Q: What does DFT-r2SCAN give for heavily beryllium-doped 3C-SiC (F-43m, doping concentration 1.5×10²¹ cm⁻³, 3.12% C-site substitution) (neutral dopants in a periodic supercell, lattice constants fixed at the undoped r2SCAN values, -42m site symmetry) (remark: not checked against measurements; another form is close in energy, and other methods may prefer it)?
A: The mean radius R_1 of the first coordination shell of Be is 2.035 angstrom, the Be offset from the regular lattice position is 0.00 angstrom, the spin magnetic moment per dopant atom is 2 μ_B, the average distance from the original host atom to its nearest neighbors before substitution is 1.887 angstrom, the mean linear strain ε_lin if the fixed-cell constraint were released is 0.467 % and the fractional lattice constant change divided by dopant number density is 3.09 Å³.